Computed values

r2SCAN+D3(BJ) gives HfS6Ti2 (#12) a mean atomic volume of 20.1 Å³ per atom.
MACE-MPA-0 (machine-learned potential) predicts that Hf2TiCrN4 (Imma) (Imma order with 62% unlike pairs) has an isotropic shear modulus μ (Hill approximation) of 104.0 GPa, a VRH Young's modulus of 269.3 GPa, an ω_max(Γ) of the simulation cell of 594.5 1/cm, an E − E(Cmmm ordering) of 1.859 meV per atom, a Hill-averaged Poisson ratio of 0.295 and a vL (polycrystal) of 5.936 km/s.
DFT (r2SCAN) predicts that Ge4Pb5Si7 (#6) has a density of electronic states g(E) within roughly 0.4 eV on either side of the Fermi level of 0.200 states/eV per atom.
AM05 gives SrAg3Ga2 (P6/mmm) a mean atomic volume of 20.4 Å³ per atom.
DFT (r2SCAN) gives CrPt7 (#139) (+1.5% uniaxial strain parallel to [001]) a mean atomic volume of 15.1 Å³ per atom.
HSE12s gives B2Co3Ta (#191) a mean atomic volume of 9.4 Å³ per atom.
DFT-PBEsol predicts that NpSi3 (#123) (+1.6% equibiaxial strain in (001)) has a density of electronic states g(E) within roughly 0.4 eV on either side of the Fermi level of 1.143 states/eV per atom, a maximum spin magnetic moment on a single atom of 2.494 Bohr magnetons, a strain energy per atom of 6.858 meV per atom and a half-trace of the in-plane stress tensor (compression negative) of 4.169 GPa.
DFT (r2SCAN) predicts that MoCo5Si4 (P4/mmm) (remark: doubtful; without LO-TO splitting) has a highest-frequency Γ mode without LO–TO splitting of 452 1/cm.
DFT (r2SCAN) predicts that Cr2U (#74) has a density of electronic states g(E) within roughly 0.2 eV on either side of the Fermi level of 1.491 states/eV per atom.
DFT (LDA) gives SbOCl (antimony oxychloride) (#129) a theoretical band-gap energy of 1.73 eV.
LAK predicts that Br6Na2Ta (#225) (remark: doubtful: it includes the strain energy of another functional's geometry) has an enthalpy of formation of -1.37 eV atom⁻¹.
HSE06+D3 gives C2H10N2O5 (P21212) (+0.8% biaxial strain in the (100) plane) a theoretical band-gap energy of 5.14 eV.
HLE16 gives As2BaNa4 (#166) (+3% biaxial strain in (10-10), no Poisson relaxation) an electron effective mass m* of 0.18 m0.
mBEEF gives Cd6O8Ti (#225) (at 2 gigapascals) a mean atomic volume of 13.6 Å³ per atom.
DFT-PBEsol gives CrFeIr2 (#47) (remark: doubtful: it relaxed to a cell whose proportions differ from the given one's by over 8%) a K0 of 278 GPa.
SevenNet-l3i5 (machine-learned potential) gives HfRhGa (Pnma) (remark: without LO-TO splitting) a highest-frequency Γ mode without LO–TO splitting of 247 1/cm.
DFT-PBEsol predicts that CaBiSe2Br (C2/m) (-1.5% biaxial strain in the (001) plane) has an electron effective mass m* of 0.28 m0.
DFT-PBEsol gives CuSeTl (#194) (remark: doubtful: differences from other cells or methods may come from unequal k-meshes, smearings or other settings) a C44 of 18.70 GPa.
r2SCAN+SOC gives In3Pt (#139) an enthalpy of formation of -0.05 eV atom⁻¹.
PET-OMAD-S (machine-learned potential) predicts that Al2InN6Sc3 (#38) (-1.2% uniaxial strain parallel to [010]) has a strain energy per atom of 1.350 meV per atom and an axial stress under uniaxial loading (tensile positive) of -3.583 GPa.
hybrid DFT (HSE06) gives L12 ScGa3 (Pm-3m) an enthalpy of formation of -0.53 eV atom⁻¹.
hybrid DFT (HSE06) gives HgPb3Se6Sn2 (#12) a softest optical mode frequency at q = 0 (negative if unstable) of -39.63 1/cm.
PET-OMat-S (machine-learned potential) predicts that Ag8V (#139) has a C44 of 38.53 GPa, a Hill-averaged Poisson ratio of 0.377, a vL (polycrystal) of 3.476 km/s, an aggregate shear-wave velocity VS of 1.544 km/s and a Debye temperature ΘD from the average sound velocity of 199.1 K.
hybrid DFT (HSE06) gives CdSSe2Te3Zn5 (#6) (keeping the MgZn5STe3Se2 lattice) a theoretical min. direct gap of 1.689 eV.
hybrid DFT (HSE06) gives As4SiSnZn2 (#121) a theoretical min. direct gap of 0.786 eV.
N12 gives CaSbSe3 (#148) (keeping the CaSbS3 lattice) a theoretical min. direct gap of 1.283 eV.
WC gives Pd3Ga (Pm-3m) a density of electronic states g(E) within roughly 0.2 eV on either side of the Fermi level of 0.855 states/eV per atom, a mean Fermi velocity ⟨vF⟩ of 3.365 10⁵ m/s, an isotropic shear modulus μ (Hill approximation) of 51.90 GPa, a VRH Young's modulus of 142.8 GPa, a C11 of 225.8 GPa and a C12 of 173.6 GPa.
DFT-PBEsol predicts that CMn2 (#140) has a total magnetic moment per atom of 0.18 μB per atom.
TM predicts that MoWGe4 (Cmmm) (at 4 GPa) has a theoretical band-gap energy of 0.00 eV.
DFT (r2SCAN) gives AgAl3 (#59) a theoretical band-gap energy of 0.00 eV.
hybrid DFT (HSE06) gives CaTiCl6 (R-3) an enthalpy of formation of -1.95 eV atom⁻¹.
DFT-PBEsol gives FeIrNiV (#47) (-1% equibiaxial strain in (001)) (remark: doubtful) a mean atomic volume of 11.8 Å³ per atom.